First-principles data

compound; space group; case; method; remark; cell volume per atom [Å3/atom]
Ni3Pd3Co4; P3m1; -; EAM (force field); -; 12.4
CsCl-type FeSi; -; +0.5% biaxial strain in the (111) plane; r²SCAN; -; 10.2
Ni2Pt3CoSi3; Imm2; +1% uniaxial strain along [001]; PET-OMat-S (machine-learned potential); -; 13.7
SrAsH; R3m; -; r2SCAN+rVV10; -; 22.1
Zn4AgSc; P63mc; -; r2SCAN+SOC; -; 15.8
In2CaSb; P4/mmm; at 1.5 GPa; r2SCAN+rVV10+SOC; -; 25.6
BiCuOTe; P4/nmm; -; PBEsol; -; 19.0
Ga3ZnTi2; Cmmm; -1% uniaxial strain along [100]; PBEsol; -; 14.8
PbZn2O3; Immm; at 5 GPa; MACE-MPA-0 (machine-learned potential); -; 12.7
Ni4PtPdB2; Amm2; -0.8% biaxial strain in the (001) plane; HSE06; doubtful: it relaxed to a cell whose proportions differ from the given one's by over 8%; 10.3
InNaAs; C2/m; -; PET-MAD-S 1.6 (machine-learned potential); -; 25.0
InBiCa2S5; Cmc21; at 4 GPa; r²SCAN; -; 22.1